Calculated properties

Compound & Space group & Case & Functional & Remark & Result \\
\hline
triclinic In$_{2}$AgCuSe$_{2}$Te$_{2}$ & #1 & +0.75% shear strain between [010] and [100] & PBEsol & - & energy difference ΔE with respect to the unstrained lattice 0.118 meV atom⁻¹; shear component of the stress tensor 0.178 GPa \\
tetragonal GaAgO$_{2}$ & #122 & +2.4% uniaxial strain along [110], other dimensions held & SevenNet-0 (machine-learned potential) & - & energy difference ΔE with respect to the unstrained lattice 3.605 meV atom⁻¹; uniaxial stress (tension positive) 3.296 GPa \\
orthorhombic CdSiPBi & #24 & +2.4% uniaxial strain along [010] & LDA & - & energy difference ΔE with respect to the unstrained lattice 2.378 meV atom⁻¹; uniaxial stress (tension positive) 1.254 GPa \\
hexagonal GeO$_{2}$ & - & +6.75% shear strain between [1-100] and [11-20] & rigid-ion Morse (force field) & - & energy difference ΔE with respect to the unstrained lattice 7.158 meV atom⁻¹; shear component of the stress tensor 2.057 GPa \\
1T-PtS$_{2}$ & - & -1.5% biaxial strain in the (10-10) plane & r2SCAN+D3(BJ) & - & energy difference ΔE with respect to the unstrained lattice 3.118 meV atom⁻¹; mean in-plane normal stress in the tension-positive convention -1.830 GPa \\
trigonal Bi$_{6}$Ga$_{5}$In & #156 & -2% biaxial strain in the (0001) plane & PET-OMAD-S (machine-learned potential) & - & energy difference ΔE with respect to the unstrained lattice 5.994 meV atom⁻¹; mean in-plane normal stress in the tension-positive convention -1.526 GPa \\
LaPdSi & P-6m2 & -1.2% uniaxial strain along [1-100] & PET-MAD-S 1.6 (machine-learned potential) & - & energy difference ΔE with respect to the unstrained lattice 0.600 meV atom⁻¹; uniaxial stress (tension positive) -0.778 GPa \\
NiAs-type BaO & #194 & +2% biaxial strain in the (10-10) plane & vdW-DF2 & - & energy difference ΔE with respect to the unstrained lattice 6.337 meV atom⁻¹; mean in-plane normal stress in the tension-positive convention 2.354 GPa \\
tetragonal PtSr$_{2}$H$_{4}$ & #139 & +1% biaxial strain in the (001) plane & r2SCAN+D3(BJ) & - & energy difference ΔE with respect to the unstrained lattice 0.888 meV atom⁻¹; mean in-plane normal stress in the tension-positive convention 0.978 GPa \\
tetragonal Si$_{2}$CGe & #115 & -1.5% uniaxial strain along [100] & GFN1-xTB (tight binding) & - & energy difference ΔE with respect to the unstrained lattice 2.460 meV atom⁻¹; uniaxial stress (tension positive) -3.131 GPa \\
TeSe3O8 & Ama2 & -1% uniaxial strain along [010] & PET-OMat-S+D3(BJ) (machine-learned potential) & - & energy difference ΔE with respect to the unstrained lattice 0.141 meV atom⁻¹; uniaxial stress (tension positive) -0.294 GPa \\
orthorhombic Ga$_{2}$BN$_{2}$P & #44 & -1% uniaxial strain along [001] & N12 & - & energy difference ΔE with respect to the unstrained lattice 0.896 meV atom⁻¹; uniaxial stress (tension positive) -2.422 GPa \\
In3GaN2As2 & Cm & -1% biaxial strain in the (010) plane & PET-MAD-S 1.6+D3(BJ) (machine-learned potential) & - & energy difference ΔE with respect to the unstrained lattice 2.106 meV atom⁻¹; mean in-plane normal stress in the tension-positive convention -1.747 GPa \\
In3AlSe6 & R3 & -0.75% biaxial strain in the (0001) plane & r2SCAN+SOC & - & energy difference ΔE with respect to the unstrained lattice 1.192 meV atom⁻¹; mean in-plane normal stress in the tension-positive convention -1.066 GPa \\
Pt3RhCu2Al6 & I4mm & +2% biaxial strain in the (001) plane & PBEsol & doubtful & energy difference ΔE with respect to the unstrained lattice 6.059 meV atom⁻¹ \\
Ca2AsPS6 & R3 & +1% biaxial strain in the (0001) plane, other dimensions held & r2SCAN+D3(BJ) & - & energy difference ΔE with respect to the unstrained lattice 1.397 meV atom⁻¹; mean in-plane normal stress in the tension-positive convention 0.919 GPa \\
tetragonal WLiRbO$_{4}$ & #82 & -3.6% uniaxial strain along [001] & PBEsol & - & energy difference ΔE with respect to the unstrained lattice 1.589 meV atom⁻¹; uniaxial stress (tension positive) -0.834 GPa \\
AgSeO3 & P21/m & under biaxial strain of +4.5% in the (001) plane & r2SCAN & - & energy difference ΔE with respect to the unstrained lattice 18.60 meV atom⁻¹; mean in-plane normal stress in the tension-positive convention 4.863 GPa \\
2H-barium nickelate & - & under uniaxial strain of -3% in the [0001] direction & LDA & - & energy difference ΔE with respect to the unstrained lattice 9.710 meV atom⁻¹; uniaxial stress (tension positive) -8.183 GPa \\
trigonal Cd$_{7}$MgSSe$_{7}$ & #156 & -1.5% biaxial strain in the (0001) plane & r2SCAN+SOC & - & energy difference ΔE with respect to the unstrained lattice 3.360 meV atom⁻¹; mean in-plane normal stress in the tension-positive convention -1.291 GPa \\
Cs2SrCdCl6 & Fm-3m & +1.6% biaxial strain in the (110) plane, other dimensions held & r2SCAN & - & energy difference ΔE with respect to the unstrained lattice 3.216 meV atom⁻¹; mean in-plane normal stress in the tension-positive convention 0.951 GPa \\
cubic Ag$_{3}$AsSe$_{4}$ & #215 & -0.8% biaxial strain in the (111) plane & PET-OMAD-S (machine-learned potential) & - & energy difference ΔE with respect to the unstrained lattice 0.738 meV atom⁻¹; mean in-plane normal stress in the tension-positive convention -0.557 GPa \\
trigonal B$_{2}$NP & #156 & +3% biaxial strain in the (10-10) plane & PET-OMAD-S (machine-learned potential) & - & energy difference ΔE with respect to the unstrained lattice 25.26 meV atom⁻¹; mean in-plane normal stress in the tension-positive convention 14.47 GPa \\
rhombohedral AuCsF$_{6}$ & #166 & +0.5% biaxial strain in the (0001) plane & PET-MAD-S 1.6 (machine-learned potential) & - & energy difference ΔE with respect to the unstrained lattice 0.103 meV atom⁻¹; mean in-plane normal stress in the tension-positive convention 0.179 GPa \\